PBEsol run on scandium aluminate (space group C2/m, monoclinic), +1.6% biaxial strain in the (001) plane finished: longest distance from Sc to its first shell of neighbours = 2.197 Å, strain normal to the (001) plane = -0.915 %
SevenNet-0 (machine-learned potential) run on Cu2ScGaO4 (space group Imm2, orthorhombic) finished: volume = 12.3 Å³ per atom
PET-MAD-S 1.6+D3(BJ) (machine-learned potential) run on tantalum arsenide (space group I41md, tetragonal) finished: shear modulus (Hill average) = 99.62 GPa, Young's modulus (Hill average) = 247.3 GPa, elastic constant C11 = 291.9 GPa, elastic constant C12 = 110.9 GPa, elastic constant C13 = 101.0 GPa, elastic constant C33 = 234.4 GPa
vdW-DF run on WMoS4 (space group P-6m2, hexagonal), +2.4% biaxial strain in the (0001) plane finished: mean electron mass = 0.67 electron masses
PBEsol run on NbTi5O12 (space group C2/m), -0.8% biaxial strain in the (001) plane finished: lattice constant a = 8.746 Å, lattice constant b = 6.518 Å, lattice constant c = 7.193 Å, density = 4.614 g/cm³, mean distance to the nearest neighbour = 1.941 Å, shortest distance from O to its first shell of neighbours = 1.910 Å
PET-OMat-S (machine-learned potential) run on CoPtPd2Si4 (space group Pm, monoclinic) (remark: without LO-TO splitting) finished: top optical phonon = 415 cm⁻¹
PBEsol run on ZrP2S6 (space group Fdd2, orthorhombic), +2.4% biaxial strain in the (100) plane finished: mean electron mass = 1.60 electron masses
r²SCAN run on CdZn4S5 (space group R3m, rhombohedral) finished: mean electron mass = 0.19 electron masses
PBEsol run on Zr2MoRh3 (space group R-3m), -1.5% biaxial strain in the (0001) plane finished: density of states within about 0.2 eV of the Fermi level = 0.860 states/eV per atom
HSE06@PBE run on Ba3ZrHf2O9 (space group P4/mmm), +1% biaxial strain in the (001) plane finished: calculated smallest direct gap = 5.341 eV
PET-OMat-S+D3(BJ) (machine-learned potential) run on ZrSiC2 (space group P3m1, trigonal) finished: energy of formation = -0.06 eV per atom
rSCAN run on rock-salt boron phosphide (remark: doubtful: it includes the strain energy of another functional's geometry) finished: energy relative to the wurtzite structure = 1193 meV/atom
PBEsol run on HfTiV2O8 (space group C222, orthorhombic) finished: longest distance from Hf to its first shell of neighbours = 2.109 Å
PBE0@PBE run on Ga5AlP3As3 (space group Pm, monoclinic), +3.6% biaxial strain in the (010) plane, other dimensions held finished: calculated band gap = 1.67 eV
r²SCAN run on Th3Ge2 (space group P4/mbm, tetragonal) (remark: without LO-TO splitting) finished: top optical phonon = 171 cm⁻¹
MACE-MPA-0 (machine-learned potential) run on BaSrHf2O6 (space group Imm2, orthorhombic), +1.12% shear strain between [100] and [010] finished: energy relative to the unstrained cell = 0.500 meV/atom, shear stress = 0.989 GPa
MACE-MPA-0 (machine-learned potential) run on ScLuAl2O6 (space group I-42m, tetragonal) (remark: without LO-TO splitting) finished: top optical phonon = 835 cm⁻¹
PET-OMAD-S (machine-learned potential) run on SnCd4SeTe4 (space group R3m, rhombohedral) (remark: without LO-TO splitting) finished: top optical phonon = 144 cm⁻¹
HSE06 run on TiMoSe3Te, freestanding sheet, on the lattice of WMoSe3Te (remark: doubtful) finished: work function = 5.70 eV
WC run on CsPbBr2Cl (space group P4/mmm, tetragonal), +0.8% biaxial strain in the (100) plane finished: volume = 39.9 Å³ per atom
LDA run on GeSi5C6 (space group P3m1, trigonal) finished: energy of formation = -0.15 eV per atom
LDA run on lead selenide (space group Cmcm, orthorhombic), at 4 GPa finished: calculated band gap = 0.49 eV [measured: PbSe (halite, Fm-3m) at ambient pressure: band gap = 0.26 eV (298 K)]
MACE-MPA-0 (machine-learned potential) run on TiNb3Co8 (space group P-4m2, tetragonal), -1% biaxial strain in the (001) plane finished: volume = 12.6 Å³ per atom
PBEsol run on Ta2NbMoP4 (space group P3m1, trigonal), +3% biaxial strain in the (0001) plane finished: density of states within about 0.2 eV of the Fermi level = 0.287 states/eV per atom, energy relative to the unstrained cell = 23.85 meV/atom, mean in-plane stress, positive in tension = 8.289 GPa
PET-OMAD-S (machine-learned potential) run on InGa2Al2As5 (space group Cm, monoclinic), +2% uniaxial strain along [010] finished: energy relative to the unstrained cell = 2.448 meV/atom, uniaxial stress, positive in tension = 1.662 GPa
PET-OMAD-S (machine-learned potential) run on ScGaSb2 (space group P3m1, trigonal) finished: energy of formation = -0.20 eV per atom
BLYP run on Pb3Cl5Br (space group Cmc21, orthorhombic), at 4.5 GPa (remark: doubtful) finished: mean electron mass = 0.69 electron masses
LDA run on IrCu (space group P4/mmm, tetragonal) finished: density of states within about 0.2 eV of the Fermi level = 1.461 states/eV per atom, mean Fermi velocity = 3.528 10⁵ m/s, Drude plasma energy (mean over directions) = 7.704 eV, Drude plasma energy (in the basal plane) = 8.207 eV, Drude plasma energy (along c) = 6.584 eV, resistivity times mean free path, ρλ (mean over directions) = 4.283 10⁻¹⁶ Ω m²
LDA run on BaSrHgSb2 (space group P3m1, trigonal) (remark: doubtful: it includes the strain energy of another functional's geometry) finished: energy of formation = -0.91 eV per atom
rev-vdW-DF2 run on WMo3SSe7 (space group P3m1) finished: volume = 20.2 Å³ per atom
PET-OMat-S (machine-learned potential) run on CoNiSi2As2 (space group R3m, rhombohedral) (remark: doubtful: it relaxed to a cell whose proportions differ from the given one's by over 8%) finished: bulk modulus = 134 GPa
MACE-MPA-0 (machine-learned potential) run on AlSc2Ga3N6 (space group P3m1), -2% uniaxial strain along [0001] finished: energy relative to the unstrained cell = 5.067 meV/atom, uniaxial stress, positive in tension = -7.939 GPa